{"compound": "Fe2Ti3Sb(PO4)6", "space_group": "P1, triclinic", "method": "r²SCAN+U", "first-neighbor distance r(P–O) [angstrom]": 1.50, "first-neighbor distance r(Ti–O) [angstrom]": 1.87, "first-neighbor distance r(Fe–O) [angstrom]": 2.10, "first-neighbor distance r(Sb–O) [angstrom]": 2.18}
{"compound": "In5Se5Br", "space_group": "Pmn2_1, orthorhombic", "method": "r²SCAN+rVV10", "hydrostatic pressure coefficient of the energy gap [meV/GPa]": -105, "calculated ∂E_g/∂(ln V) [eV]": 3.72, "calculated direct-gap volume deformation potential a_V [eV]": 2.25, "bulk modulus −V(∂P/∂V) [GPa]": 35.4}
{"compound": "K2CuAuBr6", "space_group": "I4/mmm, tetragonal", "method": "DFT-HSE06", "calculated minimum direct band gap [eV]": 0.69, "calculated E_g^SOC [eV]": 0.64, "calculated E_g^dir (with SOC) [eV]": 0.72}
{"compound": "Ag3Mg2SnS6", "space_group": "C2/m, monoclinic", "method": "DFT-r2SCAN", "unscreened plasma energy of the conduction electrons [eV]": 2.47, "lowest unscreened intraband plasma energy over electric-field directions [eV]": 2.12, "lowest plasmon frequency [eV]": 17.46, "solar absorptance at zero transmittance [%]": 73, "luminous transmittance of a 10 nm thick film [%]": 67, "energy width ΔE of the hyperbolic window [eV]": 0.15}
{"compound": "ScZrPt6", "space_group": "P4/mmm, tetragonal", "method": "DFT-r2SCAN", "plasma frequency [eV]": 3.59, "square root of the mean-square Fermi velocity [×10⁵ m/s]": 4.36, "ρλ [×10⁻¹⁶ Ω m²]": 18.8, "ω_p,min [eV]": 3.45, "maximum Drude plasma frequency [eV]": 3.66, "ρλ product along the best axis [×10⁻¹⁶ Ω m²]": 18.3}
{"compound": "LaYbSe3", "space_group": "Cmcm, orthorhombic", "method": "r²SCAN+rVV10", "reflectance (λ = 450 nm) [%]": 24, "reflectance (λ = 550 nm) [%]": 23, "reflectance (λ = 633 nm) [%]": 22, "reflectance (λ = 650 nm) [%]": 21}
{"compound": "Ca4Mg3Al", "space_group": "P4/mmm, tetragonal", "method": "DFT-r2SCAN", "remark": "metallic, and in good metals electrons carry most of the heat", "B/G": 1.59, "longitudinal acoustic velocity [km/s]": 5.44, "transverse speed of sound [km/s]": 3.18, "mean sound speed [km/s]": 3.53, "Debye temp. [K]": 339, "minimum phonon thermal conductivity [W/m·K]": 0.68}
{"compound": "PrAlH6", "space_group": "R-3m, rhombohedral", "method": "DFT-HSE06", "remark": "4f levels left out", "calculated minimum direct band gap [eV]": 3.79}
{"compound": "filled skutterudite YbCo4P12", "method": "DFT-r2SCAN", "plasma frequency [eV]": 2.47, "square root of the mean-square Fermi velocity [×10⁵ m/s]": 2.60, "ρλ [×10⁻¹⁶ Ω m²]": 22.6, "degree of transport spin polarisation [%]": 21}
{"compound": "MgAl2Te4", "space_group": "I-42m, tetragonal", "method": "r²SCAN+SOC", "hole-band spin splitting [meV]": 0.00, "coefficient α of the SOC-induced valence-band spin splitting [eV Å]": 0.07, "spin splitting Δ_CB [meV]": 0.00, "k-linear conduction-band spin-splitting coefficient [eV Å]": 0.25}
{"compound": "FrKSnO3", "space_group": "C2/c", "method": "DFT-r2SCAN", "V/N [Å^3/atom]": 20.0}
{"compound": "BaScMgSn2", "space_group": "I-4m2", "method": "DFT-r2SCAN", "main component V_zz of the EFG tensor at Ba [×10²¹ V/m²]": 1.53, "electric field gradient asymmetry η at the barium nucleus": 0.00, "absolute value of the nuclear quadrupole coupling constant of barium [MHz]": 8.73, "max. NQR freq. (Ba) [MHz]": 4.36, "main component V_zz of the EFG tensor at Sc [×10²¹ V/m²]": -0.94, "electric field gradient asymmetry η at the scandium nucleus": 0.00}